Simulation summary

r²SCAN run on Pt7Sn (Fm-3m) finished: calculated band gap = 0.00 eV